Computed values

## monoclinic ZrO₂, (Oᵢ + Ta_Zr) complex, charge 0, spin 1/2, about C1 symmetry, nucleus: Zr with 7 O at 2.06 to 2.30 Å, 3.12 Å from the atom with the most spin
r2SCAN on HSE06 geometries results
remark: this charge is never the stable one
N↑ − N↓ in the atom's Voronoi cell: -0.008 electrons

## clean Ir(111), band of the Ir-H stretch of IrH bonded to 9 Ir (one mode per cell) at the reacting site after the step OH* → O* + H* (earlier: OH is adsorbed alone), computational cell 1.0 nm² in area
DFT-PBEsol results
remark: such values missed their lab check in r2SCAN+rVV10; the product may have lower forms
harm. freq.: 2179 1/cm

## amorphous In-Ga-Zn-O (In:Ga:Zn = 2:1:2), O atom (bonded to 1 In, 1 Ga and 2 Zn; 3.07 Å from the defect) at interstitial H (charge -1; as a hydroxyl; nearest metals Zn at 2.5 Å, In at 2.7 Å, In at 2.8 Å, In at 3.0 Å and Zn at 3.1 Å)
HSE06 on r2SCAN geometries results
remark: such values missed their lab check; a learned potential made the glass; metals trap two of the electrons, and in HSE06 such forms are almost never as stable as charge +1; includes a lasting rearrangement of the glass
¹⁷O quadrupolar coupling constant C_Q: 2.73 MHz

## Ca adatom on porous free-standing graphene lacking one six-atom ring, the 6 dangling-bond edge atoms each capped by one F
HSE06+rVV10 on r2SCAN+rVV10 geometries results
remark: the same calculation in r2SCAN+rVV10 missed its lab check
ETS (through-sheet penetration, free atom = 0): -1.58 eV
saddle-point energy for permeation through the sheet, relative to an adatom on the pristine sheet: -0.68 eV

## α-cristobalite SiO₂ cut along the (101) plane and hydroxylated to 4.9 Q³ Si–OH groups per nm², etch step (*O)3SiF + HF(g) → (*O)2SiF2 + *OH (HF breaking the Si-O back bond; biaxially strained by +2%), simulation box with 1.70 nm² in-plane area
HSE06-D3(BJ)//r2SCAN+rVV10 results
remark: r2SCAN+rVV10 missed its lab check on barriers; a higher saddle may lie on the way
reaction barrier measured from the adsorbed initial state: 1.63 eV
saddle-point energy relative to the separated-reactant asymptote: 0.92 eV
reverse barrier height: 0.95 eV

## Cr at the Cu(111)/TiN(111) coincidence interface with N-terminated TiN, area per solute 0.66 nm², supercell with 4:3 surface cells, rotation angle 30°, in-plane strains in TiN of -2.4% and -2.4%
DFT-r2SCAN results
remark: not checked against measurements; an idealized interface, with no sites tried inside the TiN; the two sides sheared, so it depends on the coverage
fracture-surface segregation energy of a solute from a substitutional site in bulk Cu to the TiN fracture surface, negative if bound: -2.20 eV

## hexagonal GaN, (Li_Ga + Fe_Ga) complex, charge -1, spin 3, about Cs symmetry, nucleus: Ga with 4 N at 1.94 to 1.95 Å, 3.21 Å from the atom with the most spin, mean of 2 alike
DD-PBE0 on HSE06 geometries results
remark: a state with opposed spins is lower; not HSE06's ground state
⁶⁹Ga quadrupole coupling constant: -2.13 MHz
N↑ − N↓ in the atom's Voronoi cell: 0.009 electrons

## wurtzite AlN [P63mc], Zn on Al's site next to a vacancy of Al, net spin 2 μB at charge -2 and 1 μB at charge -3, in a metastable form at charge -3
DD-r2SCAN results
remark: the pair isn't bound at some charges
transition level ε(2−/3−) measured from the VBM: 3.53 eV
transition level ε(2−/3−) measured down from the CBM: 3.12 eV

## Ti-alloyed polar Pca2₁ HfO₂ with Ti on 6.25% of cation sites, (001) film, εxx = εyy = +1%, single SQS cell (Hf₃₀Ti₂O₆₄), lowest unconstrained switching pathway found, 32 f.u. switched
DFT (LDA) results
remark: not checked against measurements; the path passes a structure below both polar states; the saddle is unconfirmed
ΔEsw (switching barrier): 26.8 meV per formula unit

## bare m-HfO₂(1̄11) surface, ligand transfer O* + BBr3 → O-BBr2* + Br*, which hands Br to a top Hf atom (originally bonded to 6 O), periodic surface cell, 1.31 nm² in area
HSE06-D3(BJ)//r2SCAN+rVV10 results
remark: not checked against measurements; a higher saddle may lie on the way; the saddle covers only part of the step
activation energy of the reverse reaction: 0.25 eV

## an extra Ir atom in amorphous Na2Si2O5, charge +3, Fermi level at mid-gap, mean over cells' lowest sites
HSE06 on r2SCAN geometries results
remark: not checked against measurements; a learned potential made the glass
solution energy relative to a free iridium atom: -2.37 eV

## bixbyite In2O3 [Ia-3], P on O's site, charge +3, P relaxed off the site, like an interstitial beside a vacancy
PBEsol (partly with r2SCAN force constants) + T-matrix results
remark: not checked against measurements; the defect's scattering is probably a little low; a charged defect's resonance can depend on the cell's size
lowest resonance frequency in phonon scattering from the phase shifts, including broad resonances: 1.5 THz

## Cr at the Ru(0001)/TiN(111) coincidence interface with Ti-terminated TiN, area per solute 1.01 nm², supercell with 16:13 surface cells, rotation angle 13.9°, in-plane strains in TiN of 0.3% and 0.3%
DFT-r2SCAN results
remark: not checked against measurements; an idealized interface, with no sites tried inside the TiN; the conductor would break within itself first
fracture-surface segregation energy of a solute from a substitutional site in bulk Ru to the TiN fracture surface, negative if bound: 0.45 eV

## Te at the coincidence interface of Cu(111) with Ru(0001), substituting for Cu 3.2 Å from the interface plane, one solute atom per 0.72 nm², matched at 13:12 surface cells, rotated by 16.1°, Ru strained by -2.7% and -2.7%
DFT-r2SCAN results
remark: not checked against measurements; an idealized interface, with no sites tried inside the Ru
solute segregation energy, referenced to a substitutional site in bulk Cu (negative values favour segregation): -0.05 eV

## amorphous Ga-Zn mixed oxide with a molar Ga-to-Zn ratio of 2:1, Ga atom (bonded to 4 O at 1.80 to 1.91 Å), pristine structure from quench run 6
DFT-r2SCAN results
remark: such values missed their lab check; a learned potential made the glass
C_Q (e²qQ/h) of ⁷¹Ga: 18.3 MHz
ηQ: 0.53

## polar o-phase of Hf₀.₅Zr₀.₅O₂ (Pca2₁), ε = -2% (biaxial), (101) film, Hf₁₆Zr₁₆O₆₄ SQS supercell, uniform P reversal along the tetragonal-mediated path
DFT (LDA) results
remark: not checked against measurements
spontaneous polarization Ps (half the switched charge along c): 61.0 μC/cm2

## Hf–O rupture in Hf(OH)₃–OY(OH)₂(H₂O) by HF₂⁻ in aqueous medium (cluster model, doped or mixed HfO₂), 3 additional explicit water molecules, 1 M etchant, pathway in which the metal first binds the incoming group
ωB97M-V/SMD//B3LYP-D4 results
remark: this method missed its lab check; includes the metal's uptake of water; the metal may hold too few waters; forms with a further bridge, which can be much lower, were left out
electronic energy of the second transition state (formation of the Hf–F bond) with respect to the isolated reactants: -199.8 kJ mol⁻¹
electronic energy, with respect to the isolated reactants, of the second intermediate with the bond unbroken and a new group other than H2O bound to the metal centre: -261.4 kJ mol⁻¹

## gaseous InMeI, name: iodo(methyl)indium
binary-encounter-Bethe (BEB) theory on G0W0 levels//ωB97X-D3(BJ) results
remark: not checked against measurements
kiz (Maxwellian, Te = 2 eV): 1e-15 m³/s
kiz (Maxwellian, Te = 3 eV): 6.1e-15 m³/s
kiz (Maxwellian, Te = 5 eV): 3e-14 m³/s
kiz (Maxwellian, Te = 10 eV): 1.2e-13 m³/s

## orthorhombic IrSi [No. 62], Os diffusion via vacancies, at an Ir lattice site with a paired Ir vacancy, cell axes ordered b < a < c, rich limits bounded by the pure elements or by spontaneously forming vacancies, no competing compounds included
PBEsol on r2SCAN geometries results
remark: the same calculation in r2SCAN missed its lab check; an upper bound; diffusion in real samples may be far faster
Ea for diffusion, equilibrium cv, Ir-rich: 4.85 eV
Ea for diffusion, equilibrium cv, Si-rich: 3.40 eV

## intermediate of the gas-phase oxidative addition Rh(hfac)(CO) + HCl → RhH(hfac)Cl(CO), singlet, with both the old and the new bonds; hfac: hexafluoroacetylacetonate
PW6B95-D3(BJ)//ωB97X-D3(BJ) results
remark: not checked against measurements
enthalpy at 298 K with respect to the infinitely separated reactants: -68.5 kJ mol⁻¹

## the reaction CH3CH2I* → CH3CHI* + H* on Mo(110) precovered with 1.8 CH2CHCHCH2 per nm², 1.12 nm² cell
rev-vdW-DF2 results
remark: this method missed its lab check on clean surfaces' barriers; the layer has a lower arrangement that the search missed; only an estimate, as no saddle converged; a reactant or product has no intact minimum; further bonds break past the saddle
activation energy from the adsorbed reactant: 0.21 eV

## surface vacancy V_Si on Si/W-terminated WSi₂(110) (C11b phase), bulk-terminated surface
RPBE results
remark: the same calculation in r2SCAN missed its lab check on pure metals' adatoms; this ideal face wouldn't be stable in equilibrium; may not be converged with the cell's size
Ea of diffusion ∥ [1̄10], formation energy included, stoichiometric crystal at 300 °C: 1.81 eV
effective diffusion barrier across [1̄10], formation energy plus migration barrier, stoichiometric crystal at 300 °C: 1.81 eV

## the second transition state in the aqueous oxidation of the Ge-Si bond of GeH2(OH)-SiH3 (a cluster model of SiGe) by H2O2 with HF, 3 further explicit waters, etchant at 1 mol/L, its parts already together, multistep oxidation; at this point: Ge-O forms, Si-O forms, Ge-Si breaks, O-O breaks and 2 H transfers
B3LYP-D4/C-PCM results
interatomic distance r(Ge-Si) for the bond to the departing group: 3.227 Å
imag. freq. (abs. value): 512 1/cm
d(Ge–O) of the forming bond: 2.499 Å
entering group–reaction centre–leaving group angle: 80 degrees

## alpha-Al₂O₃ [No. 167], (Cuᵢ + C_O) complex, charge 0, C1 symmetry, local vibrational mode: the 2nd highest of 2
DFT-r2SCAN results
remark: its lab check passed, but had no case like this; may lie within the host's longitudinal optical band
harm. freq.: 894 1/cm